Calculated properties

formula; system; functional; remark; result
a 6-atom Co cluster on TiN(111), with a full layer of O in the places of the next N; lowest flat-lying form; r2SCAN+rVV10; an idealized termination; "minimum Co–Co distance within the cluster 2.23 Å; nearest-neighbour distance to surface O 1.92 Å; net Bader charge of the cluster 2.32 e; μ_spin(cluster), Hirshfeld 14.2 Bohr magnetons; adhesion energy of the cluster to the support, without cluster relaxation energy (positive = attractive) 6.15 eV"
2-atom Co cluster on the clean buckled-dimer Si(100)-p(2×2) surface; lowest flat-lying form; r2SCAN+rVV10; "an atom lies within the surface; the flat form isn't level"; "minimum Co–Co distance within the cluster 2.92 Å; nearest-neighbour distance to surface Si 2.27 Å; net Bader charge of the cluster -0.28 e; μ_spin(cluster), Hirshfeld 2.0 Bohr magnetons; adhesion energy of the cluster to the support, without cluster relaxation energy (positive = attractive) 6.46 eV"
Co_5 on θ-TaN(0001) terminated by 1 ML NH at the next N sites; lowest flat-lying form; DFT-PBEsol; "an idealized termination; the flat form isn't level"; "minimum Co–Co distance within the cluster 2.21 Å; nearest-neighbour distance to surface N 1.86 Å; net Bader charge of the cluster 1.62 e; μ_spin(cluster), Hirshfeld 9.5 Bohr magnetons; adhesion energy of the cluster to the support, without cluster relaxation energy (positive = attractive) 5.15 eV"